1. InGaZnO₄ in the amorphous phase, O atom (of a hydroxyl; neighbours Ga at 1.96 Å (which has 5 O), Zn at 2.07 Å (5 O), In at 2.55 Å (5 O); H at 1.000 Å; 1.0 Å from the defect) at interstitial H (charge -1; as a hydroxyl; nearest metals Ga at 2.6 Å, Zn at 2.6 Å, Zn at 2.8 Å, In at 2.9 Å and In at 3.1 Å): HSE06 on r2SCAN geometries (remark: such values missed their lab check; a learned potential made the glass; metals trap two of the electrons, and in HSE06 such forms are almost never as stable as charge +1) quadrupole coupling C_Q of ¹⁷O -4.29 MHz, field-gradient asymmetry η 0.70